Computed values

LC-ωPBE-D3(BJ)/SMD//B3LYP-D4 gives aqueous-phase Ge–H bond cleavage by H2O in a Ge(GeH3)2(OH)–H cluster representing germanium (extra explicit H2O: 3, medium: pure water, path: associative, not the lowest found) (remark: this method missed its lab check; ωB97M-V's barriers for Ge and SiGe are far above those from measured etch rates) a ΔG‡ at 25 °C (maximum rise in G from the reactants or any prior minimum) of 169.1 kJ mol⁻¹.

DFT (r2SCAN) predicts that an O-site vacancy complexed with N on the O site (VO–NO) in sinoite (disilicon dinitride oxide) (charge state +1) (remark: such values missed their lab check; the frozen core may make Si's shifts 10 to 20% too large) has an initial-state Si 2p core-level shift (CLS) in binding energy vs. pristine bulk, mean over 2 atoms 2.0 Å from the defect centre of -0.45 eV and an initial-state Si 2p core-level shift (CLS) in binding energy vs. pristine bulk, mean over 2 atoms 2.7 Å from the defect centre of 1.17 eV.

r²SCAN+rVV10 gives the band of the rock of CH3 bonded to Si (mixed with the antisymmetric Si-C stretch of CH3 bonded to Si; the 2nd highest in wavenumber of 3 such; 2 modes per cell) at the reacting site after the step O-H* + SiMe3Cl → O-SiMe3* + HCl on OH-terminated amorphous SiO2 (4.1 OH nm⁻²) (cell covering 1.5 square nanometres) (remark: such values missed their lab check in r2SCAN+rVV10; one small patch, and a learned potential made the glass; the product may have lower forms) a lower end of the band's harmonic frequency range of 761 cm^-1 and a position of the band's highest-lying mode in the harmonic approximation of 769 cm^-1.

PBEsol ΔSCF on r²SCAN+rVV10 geometries gives a surface Zr atom (bonded to 7 O, and to O of the adsorbate; 1.5 Å below the adsorbate-free surface's top heavy atom) beside reacted H2O2 (split into HO2 (on Zr) and H (on O)) on bare (-111) surface of monoclinic ZrO2 (0.75 nm⁻² coverage) (remark: its lab check passed, but had no case like this; other products may be lower; less sure for a transition metal in a compound) a Zr 3d5/2 CLS relative to the substrate component of 0.12 eV.

hybrid DFT (HSE06) predicts that a N-site vacancy complexed with a B-site vacancy (VN–VB) in c-boron nitride (charge +2, spin 1, about C3v symmetry, nucleus: B with 4 N at 1.56 to 1.57 Å, 2.9 Å from the atom with the most spin, mean of 6 alike) (remark: in a test radical the isotropic part was over 25% off the all-electron value) has an isotropic hyperfine parameter a for ¹¹B of -0.96 MHz and a ¹¹B anisotropic hyperfine constant b (A∥ = a + 2b) of 0.36 MHz.

ωB97X-D3(BJ) predicts that gaseous NbO2Br⁻ (doublet, anion of: bromodioxoniobium) has a Hirshfeld charge on Nb of 0.48 e, a Hirshfeld charge q(O) per atom of -0.55 e, a Hirshfeld charge on Br of -0.39 e, a net Hirshfeld spin population at the Nb site of 0.95, a Hirshfeld spin population per O atom of 0.01 and a net Hirshfeld spin population at the Br site of 0.02.

PBEsol + dilute-defect thermodynamics with r²SCAN vibrations gives the Ru self-interstitial (Ru_{i}) in ruthenium (Ru) (P6_3/mmc, No. 194) (Ru-Ru split interstitial on the Ru site, lowest-energy configuration found) (remark: not checked against measurements) a log10 of the equilibrium defect concentration per lattice site at 400 °C of -57.8.

TASK predicts that a stack of orthorhombic HfO2(100) on amorphous SiO2 (interface no. 2) (remark: one small model of the interface; the same calculation in HSE06 missed its lab check) has a valence band offset (VBM of orthorhombic HfO2 less that of amorphous SiO2) of 0.40 eV and a conduction band offset (CBM of amorphous SiO2 less that of orthorhombic HfO2) of 2.29 eV.